Within PBEsol, rock-salt TiC (-0.75% [001] uniaxial strain) is found to have a density of states N(E) averaged over approximately EF ± 0.2 eV of 0.148 states/eV per atom, a Drude plasma energy ħω_p averaged over directions of 3.597 eV, an in-plane Drude plasma frequency of 3.607 eV, an intraband plasma frequency ωp (E ∥ c) of 3.577 eV, an orientationally averaged ρλ figure of merit of 23.64 10⁻¹⁶ Ω m² and an in-plane ρλ product of 23.23 10⁻¹⁶ Ω m².

Within AM05, Rh2Ta (Cmmm) is found to have a density of states N(E) averaged over approximately EF ± 0.2 eV of 0.493 states/eV per atom.

Within HSE06, Ti3VC4 (I4/mmm) is found to have a density of states N(E) averaged over approximately EF ± 0.2 eV of 0.223 states/eV per atom, a Voigt–Reuss–Hill shear modulus of 224.9 GPa, an E_Hill of 537.7 GPa, an elastic modulus C11 of 605.4 GPa, an elastic modulus C12 of 138.7 GPa and an elastic modulus C13 of 138.3 GPa.

ZnRhNiTa (I-4m2) (at the lattice parameters of TaIrRhZn) was studied in HSE06, where its density of states N(E) averaged over approximately EF ± 0.2 eV equals 0.433 states/eV per atom, its spin polarization P close to the Fermi level equals 30.86 % and its largest on-site spin moment equals 0.610 Bohr magnetons.

LaNi2As2 (I4/mmm) (+1.5% biaxial strain in the (001) plane) was studied in WC, where its density of states N(E) averaged over approximately EF ± 0.2 eV equals 0.458 states/eV per atom.

Within vdW-DF3-opt1, MoP2 (Cmc21) is found to have a density of states N(E) averaged over approximately EF ± 0.2 eV of 0.170 states/eV per atom.

Within r²SCAN+SOC, GaZn2Ag4 (Cmmm) is found to have a density of states N(E) averaged over approximately EF ± 0.2 eV of 0.305 states/eV per atom.

Within PBEsol, Pd2Co2Sr3BaN2 (Fmmm) (+0.5% biaxial strain parallel to (010)) is found to have a density of states N(E) averaged over approximately EF ± 0.2 eV of 0.435 states/eV per atom, a ΔE vs. the undeformed cell of 0.671 meV per atom and an average in-plane stress (tensile positive) of 1.038 GPa.

Within WC, CdLa3 (Pm-3m) (remark: doubtful) is found to have a density of states N(E) averaged over approximately EF ± 0.2 eV of 1.240 states/eV per atom and a Fermi velocity averaged over the Fermi surface of 3.225 10⁵ m/s.

AgPbO2 (P4/mmm) was studied in LDA, where its density of states N(E) averaged over approximately EF ± 0.2 eV equals 0.247 states/eV per atom and its Fermi velocity averaged over the Fermi surface equals 6.386 10⁵ m/s.

Within WC+SOC, Ba4MgIn (P4/mmm) (remark: doubtful) is found to have a density of states N(E) averaged over approximately EF ± 0.2 eV of 0.840 states/eV per atom.

VTi3C2Si2 (Pm) was studied in r²SCAN+D3(BJ) (remark: doubtful: the average over energy may be far from the value at the Fermi level itself, and can even change the other way), where its density of states N(E) averaged over approximately EF ± 0.2 eV equals 0.525 states/eV per atom.